Computed values

Compound; Case; Theory; Remark; Result
pristine (110) facet of InP; "reaction AsH3(g) → AsH2* + H* (dissociative adsorption; AsH2 goes to the In atom and H to the P atom) at two top atoms that surface each other across a trough (bare In and bare P), simulation box cross-sectional area: 1.47 nm2"; transition-state theory on rev-vdW-DF2//r²SCAN+rVV10; r2SCAN+rVV10 missed its lab check on barriers; "log10 of the pseudo-first-order rate constant (s⁻¹) for reaction of a free site with the gas at 1 Torr and 400 °C 4.6; log10 of the pseudo-first-order rate constant (s⁻¹) for reaction of a free site with the gas at 1 Torr and 550 °C 4.3; log10 of the pseudo-first-order rate constant (s⁻¹) for reaction of a free site with the gas at 1 Torr and 700 °C 4.1; log10(k/s⁻¹) from the adsorbed state at 400 °C 10.7; log10(k/s⁻¹) from the adsorbed state at 550 °C 11.0; log10(k/s⁻¹) from the adsorbed state at 700 °C 11.2"
strained Si(001)-2x1:H (−3.0% in-plane, negative for compression); "reaction PH3(g) + H* → PH2* + H2(g) (exchange with a surface group; the two bonds swap partners) at a surface Si atom, slab model with a 2.22 nm² lateral cell"; transition-state theory on HSE06-D3(BJ)//r²SCAN+rVV10; not checked against measurements; "log10 of the gas-surface reaction rate in s⁻¹ per free site at a reactant gas pressure of 1 Torr and 400 °C -11.0; log10 of the gas-surface reaction rate in s⁻¹ per free site at a reactant gas pressure of 1 Torr and 600 °C -7.8; log10 of the gas-surface reaction rate in s⁻¹ per free site at a reactant gas pressure of 1 Torr and 800 °C -5.7; log10 of the gas-surface reaction rate in s⁻¹ per free site at a reactant gas pressure of 1 Torr and 1000 °C -4.2; log10(k/s⁻¹) from the adsorbed state at 400 °C -3.4"
α-cristobalite SiO2(101) at a hydroxyl coverage of 4.9 nm⁻² (one OH per silanol Si); "reaction O-SiH(NMe2)2* + NH2 → O-SiH(NMe2)(NMeCH2)* + NH3 (hydrogen abstraction by a radical; following O-H* + SiH(NMe2)3 → O-SiH(NMe2)2* + HNMe2; the grafted Si is bonded to one O of the surface), simulation box cross-sectional area: 1.63 nm2"; transition-state theory on RPBE//r²SCAN+rVV10; "not checked against measurements; depends by tenths of an eV on whether the radical is hydrogen-bonded; depends on whether the radical takes a hydrogen bond"; "log10 of the pseudo-first-order rate constant (s⁻¹) for reaction of a free site with the gas at 1 Torr and 100 °C 3.5; log10 of the pseudo-first-order rate constant (s⁻¹) for reaction of a free site with the gas at 1 Torr and 200 °C 3.4; log10 of the pseudo-first-order rate constant (s⁻¹) for reaction of a free site with the gas at 1 Torr and 300 °C 3.4; log10 of the pseudo-first-order rate constant (s⁻¹) for reaction of a free site with the gas at 1 Torr and 400 °C 3.4"
clean Si(001)-(2×1) surface; reaction Ge2H6(g) → Ge2H5* + H* (dissociative adsorption) at neighbouring atoms of two dimers in one row (bare Ge and bare Ge), slab model with a 2.36 nm² lateral cell; transition-state theory on r²SCAN+rVV10; this method missed its lab check on barriers; "log10 of the gas-surface reaction rate in s⁻¹ per free site at a reactant gas pressure of 1 Torr and 400 °C 3.3; log10 of the gas-surface reaction rate in s⁻¹ per free site at a reactant gas pressure of 1 Torr and 600 °C 2.8; log10 of the gas-surface reaction rate in s⁻¹ per free site at a reactant gas pressure of 1 Torr and 800 °C 2.5; log10 of the gas-surface reaction rate in s⁻¹ per free site at a reactant gas pressure of 1 Torr and 1000 °C 2.3; log10(k/s⁻¹) from the adsorbed state at 400 °C 9.8; log10(k/s⁻¹) from the adsorbed state at 600 °C 10.2"
Ge(100)(2×1) with two Br atoms per dimer (one on each Ge); "etch step (*Ge)2GeBr2 + HBr(g) → (*Ge)GeBr3 + *GeH (HBr breaking the Ge-Ge back bond; once the site has reacted with 1 Br2), simulation box with 1.28 nm² in-plane area"; transition-state theory on RPBE//r²SCAN+rVV10; "r2SCAN+rVV10 missed its lab check on barriers; includes the strain of a crowded layer; one ligand starts as a bridge to another atom; other bonds change too"; "log₁₀[r(1 Torr, 25 °C)/s⁻¹] for reaction from the gas phase (r per free site) -41.4; log₁₀[r(1 Torr, 250 °C)/s⁻¹] for reaction from the gas phase (r per free site) -22.6; log₁₀[r(1 Torr, 600 °C)/s⁻¹] for reaction from the gas phase (r per free site) -12.4"
clean Si(001)-(2×1) with one As atom in the nearest equivalent top-layer site not bonded to the reaction site; reaction SiH3CH3(g) → SiH2CH3* + H* (dissociative adsorption) at the two atoms of one dimer (bare Si and bare Si), slab model with a 2.36 nm² lateral cell; transition-state theory on HSE06-D3(BJ)//r²SCAN+rVV10; r2SCAN+rVV10 missed its lab check on barriers; "log10 of the gas-surface reaction rate in s⁻¹ per free site at a reactant gas pressure of 1 Torr and 400 °C 4.1; log10 of the gas-surface reaction rate in s⁻¹ per free site at a reactant gas pressure of 1 Torr and 600 °C 3.6; log10 of the gas-surface reaction rate in s⁻¹ per free site at a reactant gas pressure of 1 Torr and 800 °C 3.3; log10 of the gas-surface reaction rate in s⁻¹ per free site at a reactant gas pressure of 1 Torr and 1000 °C 3.2; log10(k/s⁻¹) from the adsorbed state at 400 °C 10.2; log10(k/s⁻¹) from the adsorbed state at 600 °C 10.7"
fluorinated β-Ga2O3(010), with 2.9 terminal F and 8.7 bridging F per nm²; etch step *GaF3 + HF(g) → *GaF3-F + H (on 1 O) (HF splitting its H-F bond), simulation box with 1.37 nm² in-plane area; transition-state theory on r²SCAN+rVV10; "not checked against measurements; the surface is metastable, as it has a lower form"; "log₁₀[r(1 Torr, 600 °C)/s⁻¹] for reaction from the gas phase (r per free site) 4.2; log10(k/s⁻¹) for barrier crossing from the adsorbed state at 25 °C -4.4; log10(k/s⁻¹) for barrier crossing from the adsorbed state at 250 °C 3.1; log10(k/s⁻¹) for barrier crossing from the adsorbed state at 600 °C 7.2"
(0001) face of beta-Si3N4 bearing 6.0 fluorine atoms and 6.0 NH groups per square nanometer; etch step (*N)2(*NH)SiF + HF(g) → (*N)2SiF2···*NH2 (HF adding across the Si-N back bond (to *NH)), simulation box with 1.50 nm² in-plane area; transition-state theory on rev-vdW-DF2//r²SCAN+rVV10; r2SCAN+rVV10 missed its lab check on barriers; "log₁₀[r(1 Torr, 25 °C)/s⁻¹] for reaction from the gas phase (r per free site) -12.7; log₁₀[r(1 Torr, 250 °C)/s⁻¹] for reaction from the gas phase (r per free site) -6.3; log₁₀[r(1 Torr, 600 °C)/s⁻¹] for reaction from the gas phase (r per free site) -2.9; log10(k/s⁻¹) for barrier crossing from the adsorbed state at 25 °C -6.2"
4H-SiC(0001), with one H on each top Si atom; reaction Si-H* + HfCl4 → Si-HfCl3* + HCl (ligand exchange on a hydrogen-ended surface), slab model with a 0.98 nm² lateral cell; transition-state theory on rev-vdW-DF2//r²SCAN+rVV10; "not checked against measurements; on the hexagonally stacked one of this polytype's two terraces"; "log10 of the gas-surface reaction rate in s⁻¹ per free site at a reactant gas pressure of 1 Torr and 100 °C -31.9; log10 of the gas-surface reaction rate in s⁻¹ per free site at a reactant gas pressure of 1 Torr and 200 °C -24.9; log10 of the gas-surface reaction rate in s⁻¹ per free site at a reactant gas pressure of 1 Torr and 300 °C -20.3; log10 of the gas-surface reaction rate in s⁻¹ per free site at a reactant gas pressure of 1 Torr and 400 °C -17.1; log10(k/s⁻¹) from the adsorbed state at 100 °C -23.9; log10(k/s⁻¹) from the adsorbed state at 200 °C -16.2"